compound & space group & case & method & remark & result \\
\hline
gallium(III) nitride (GaN) & P6$_3$mc & substitutional Cd on the Ga site at a pure-screw threading dislocation (b = c), Burgers vector [0001], line along [0001], lowest core structure found, one defect per 10.4 Å of line & DFT (r2SCAN) & this method missed its lab check in Si & binding energy to the dislocation (positive = attractive) at a Fermi level 1.02 eV above the VBM 1.56 eV; binding energy to the dislocation (positive = attractive) at a Fermi level 2.25 eV above the VBM 1.33 eV \\
Nb(110) with adsorbed O$_2$ and no other surface species or termination layer & - & coverage 0.81 per nm², reacted: split into 2 × O (on Nb), 1 O-O bond opened & r2SCAN+rVV10 & - & shortest bond from adsorbate O to surface Nb 2.01 angstrom \\
gas-phase ion-pair formation e⁻ + TeH(NMe2) → TeH⁻ + NMe2⁺ (rearranged) + e⁻ & - & - & CCSD(T)//ωB97X-D3(BJ) & not checked against measurements & 0 K thermochemical limit for the reaction 5.43 eV \\
pristine Cu(100) & - & O atom (bonded to H, and to 4 Cu of the surface) of intact adsorbed OH, coverage 0.99 per nm² & r2SCAN+rVV10 & - & oxygen–hydrogen bond length 0.97 angstrom; adsorbate–surface O–Cu bond length 2.14 angstrom; height h above the top non-H atom of the adsorbate-free slab 1.2 angstrom \\
restructured amorphous SiO$_2$ surface bearing OH groups following uptake of 1.4 HF per nm² & - & 1.45 nm² cell & r2SCAN+rVV10 & a rebuilt layer, which a real surface needn't reach; one patch of a glass that a learned potential made & vacuum-referenced CBM projected on the upper half of the slab -2.30 eV \\
Si dangling bond (three O back bonds) near the SiO$_2$/Si(001) interface (model 2) & - & 2.6 Å into the amorphous SiO2 from interface 1, total charge 0, reaction: Si-Cl + H2O → Si-OH + HCl & r2SCAN+rVV10 & one path at one site in one model; not checked against measurements & forward activation energy 1.14 eV; reverse energy barrier 1.55 eV; energy of reaction (final minus initial state) -0.41 eV \\
amorphous In-Zn oxide (In:Zn = 5:1) & - & O atom (bonded to 3 In and 1 Zn; 3.22 Å from the defect) at an O vacancy (charge +2; the missing O was bonded to 3 In; nearest metals In at 2.1 Å, In at 2.1 Å, In at 2.7 Å, Zn at 3.0 Å and In at 3.8 Å) & HSE06 on r2SCAN geometries & such values missed their lab check; a learned potential made the glass & electric quadrupole coupling constant C_Q of the O-17 nucleus 1.64 MHz \\
short-circuited TiN(111)/AlN(0001)/TiN(111) capacitor with a wurtzite film and Ti-terminated electrodes & - & 8 cation planes thick, rock-salt TiN strained to fit the film, abrupt single-domain model, with 2/3 N added for each outermost cation at its top interface, polarized toward the top interface & LDA on r2SCAN+rVV10 geometries & the same calculation in HSE06 missed its lab check & n-type Schottky barrier with polarisation pointing away from the interface 1.93 eV; electron barrier height for polarization directed toward the interface 2.69 eV; p-type SBH (polarization away from the interface) 2.41 eV; hole barrier height for polarization directed toward the interface 1.66 eV \\
bcc Mo Σ13(431)[-111] symmetric tilt GB with Mg solute & - & substituting for Mo, 3.95 solute atoms per nm² & PBEsol + Landauer transport & the same calculation in r2SCAN missed its lab check on pure metals' clean boundaries; may not be converged & segregation-induced change in GB specific resistance 0.185 fΩ m²; specific resistance 0.956 fΩ m²; average electron reflection coefficient 53.9 %; Landauer conductance per unit cross-sectional area 0.5644 ×10¹⁵ S/m² \\
non-crystalline In$_2$O$_3$ & - & reaction In-O + H2 → In-H + H-O of one molecule with one In-O bond, at one 2.05 Å bond picked for a low product, with the attacked In bonded to 5 O, and the leaving O to 3 In at angles of 100° and 141° to the bond & transition-state theory on r2SCAN+rVV10 & not checked against measurements; a learned potential made the glass; the search is unsure in glasses with a metal; reducing the cations instead may be far more favourable; the attacked bond doesn't fully break; no tunnelling or back reaction & decadic logarithm of the rate coefficient in s⁻¹ for a molecule in the site neighbouring the bond at 400 °C 11.9; log10 of the reaction rate per bond in s⁻¹ at 400 °C, in equilibrium with the gas at 1 bar -0.6; decadic logarithm of the rate coefficient in s⁻¹ for a molecule in the site neighbouring the bond at 900 °C 12.3; log10 of the reaction rate per bond in s⁻¹ at 900 °C, in equilibrium with the gas at 1 bar 2.6 \\
gas-phase oxidative addition RhCp + HBr → RhHCpBr & - & - & ωB97X-D3(BJ) & - & entropy of reaction at 298 K and 1 bar -138.0 J/(mol K); ΔZPVE from reactants to products 11.2 kJ mol⁻¹ \\
monoclinic hafnium dioxide & - & $\mathrm{Ca_{Hf}}$-$\mathrm{F_{O}}$ complex, charge 0, spin 1/2, on the O site with 3 Hf at a mean 2.08 Å, about C1 symmetry, nucleus: Hf with 7 O at 2.04 to 2.26 Å, 4.01 Å from the atom with the most spin & PBEsol on HSE06 geometries & this charge is never the stable one & local spin population from Voronoi analysis 0.007 electrons \\